Calculated properties

compound, system, theory, nearest nonbonded approach of adsorbate H to surface Ru [Å], maximum change in Si–Cl bond length upon adsorption [Å], maximum change in Si–C bond length upon adsorption [Å], maximum change in C–H bond length upon adsorption [Å]
"SiMeCl3 adsorbed on Ru(0001), with a full layer of H in fcc hollows", "coverage 0.99 per nm², intact", r2SCAN+rVV10, 3.08, 0.005, -0.003, 0.001